First-principles data

Formula  Symmetry  System  Theory  Remark  Result
amorphous InGaZnO4 (cooled at 3 K/ps)  -  O atom (bonded to 1 In, 1 Ga and 1 Zn; 2.99 Å from the defect) at an O vacancy (charge 0; the missing O was bonded to 2 In, 1 Ga and 1 Zn; nearest metals Ga at 1.5 Å, Zn at 1.8 Å, In at 2.0 Å, In at 2.5 Å and Zn at 3.3 Å)  HSE06 on r2SCAN geometries  such values missed their lab check; a learned potential made the glass  ¹⁷O quadrupole coupling C_Q (eQV_zz/h) 5.93 MHz
quartz (SiO2)  P3_221, trigonal  pair made of oxygen-site fluorine and fluorine in an interstitial position (F_O–F_i), charge 0, C1 symmetry  HSE06 at r2SCAN's lattice  -  length of the shortest F–Si bond at the defect center 1.576 Å; 2nd shortest d(F–Si) at the defect 1.585 Å